DFT results

Within hybrid DFT (HSE06), the (110) β-cobalt(II) pyroarsenate surface (C2/m) (slab thickness = 14.9 Å) is found to have a surface energy per unit area of 0.3 J m⁻². Within DFT (r2SCAN), a Hf substitutional on Sc in ScAgSe2 (P-3m1) (on 1 of 9 sublattice sites) is found to have a lattice parameter a of 3.887 Å, a lattice parameter c of 6.650 Å, a mean dopant-site bond length (CN = 6) of 2.699 Å and a change in cell volume per atom of -0.272 %. the (010) Al2NP surface (Cm) (slab thickness = 3.5 Å) was studied in HISS, where its theoretical lowest direct bandgap equals 4.181 eV. TiIrPdCu (F-43m) was studied in hybrid DFT (HSE06), where its density of electronic states g(E) within roughly 0.2 eV on either side of the Fermi level equals 0.234 states/eV per atom and its mean carrier speed at the Fermi energy equals 4.939 10⁵ m/s. the (100) Rh2In2Sn surface (P4/mbm) (slab thickness = 3.5 Å) was studied in vdW-DF-cx (remark: doubtful: it includes the strain energy of another functional's geometry), where its surface energy per unit area equals 1.5 J m⁻². Within DFT (PBEsol), BaMgZr2O6 (I-42m) is found to have a volume of 13 Å³ per atom. the (001) Nb6Mo5Pt surface (Immm) (slab thickness = 13.5 Å) was studied in hybrid DFT (HSE06) (remark: doubtful: it includes the strain energy of another functional's geometry), where its surface energy per unit area equals 3.2 J m⁻². Within MACE-MPA-0 (machine-learned potential), a Sn substitutional on In (site 1 of 4) in CaY2In9 (P4/mmm) (on 1 of 18 sublattice sites) is found to have an energy of substitution of -0.1 eV. silver gallate (I-42d) was studied in hybrid DFT (HSE06), where its ρ equals 6.349 g/cc, its avg. NN distance rNN equals 1.984 Å, its lattice parameter a equals 5.108 Å, its lattice parameter c equals 8.404 Å and its mean O–neighbor distance (4 nearest neighbors) equals 2.121 Å. Within hybrid DFT (HSE06), the (110) Y5PtAu4 surface (P4/mmm) (slab thickness = 7.5 Å) is found to have an electron work function of 3.2 eV. The neutral S self-interstitial in H8CdC4N6S4 (P-1) (46-atom supercell, elemental reference states) was studied in r2SCAN+D3(BJ), where its E_form equals 1.3 eV. ordered Ga0.875Al0.125P0.375As0.625 (Cm) was studied in TM, where its theoretical max. energy gap near EF equals 1.217 eV and its theoretical HOMO-LUMO gap equals 1.217 eV. Within hybrid DFT (HSE06), the (001) Mg3WN3 surface (Cmcm) (slab thickness = 6.6 Å) (remark: doubtful: it includes the strain energy of another functional's geometry) is found to have a surface energy per unit area of 1.0 J m⁻². Within DFT (r2SCAN), a neutral Li interstitial defect in Cs4Au2AsBi (Amm2) (32-atom supercell) is found to have a max. displacement of host atoms of 0.935 Å. the (010) Ba4Sr3Ca2 surface (C2/m) (slab thickness = 13.3 Å) was studied in r2SCAN+SOC, where its electron work function equals 2.5 eV. Within DFT (r2SCAN), the (11-20) surface of SrZrPI (R3m) (4.0 Å film) (remark: doubtful: the gap is so narrow that the bands may be crossed or inverted) is found to have a theoretical lowest direct bandgap of 0.232 eV. WRh (P4/mmm) was studied in PET-OMAD-S (machine-learned potential), where its lowest zone-center optical phonon frequency (negative if imaginary) equals 136.4 cm^-1. Within PBEsol+DMFT, Fe substituting for Cr in CrRh3 (Pm-3m) (1 in 8) is found to have a highest long-lived on-site d-electron moment in the paramagnetic (PM) phase of 2.681 μB and a max. d-shell μ_inst of 2.904 μB. Within SG4, In5GaAl4P6Sb4 (Cm) is found to have a volume of 26 Å³ per atom. A neutral Zr vacancy (site 2 of 2) in Zr4AuSnC2 (P-6m2) (32-atom cell, from the pure elements) was studied in DFT (r2SCAN), where its E_form equals 4.3 eV. The neutral Cl self-interstitial in ordered Cs0.25Rb0.25K0.5Cl (P2/m) (32-atom supercell) was studied in DD-RSH-CAM (remark: doubtful), where its theoretical max. energy gap near EF equals 4.719 eV. Within hybrid DFT (HSE06), the (001) CaSn2Bi2 surface (Cmcm) (slab thickness = 6.9 Å) is found to have a theoretical E_gap of 0.0 eV. Within DFT (r2SCAN), a Se substitutional on Te in USbTe (P4/nmm) (on 1 of 8 sublattice sites) is found to have a density of electronic states g(E) within roughly 0.4 eV on either side of the Fermi level of 0.877 states/eV per atom, a near-EF spin polarization of 76.02 %, a total spin magnetic moment of the cell of 21.13 μB and a highest spin moment of any atom of 2.493 μB. A neutral Ti vacancy in LiTl2TiCl6 (R-3) (40-atom cell) was studied in DFT (r2SCAN), where its mean outward displacement of first-shell atoms from the defect site equals 0.203 Å and its max. displacement of host atoms equals 0.541 Å.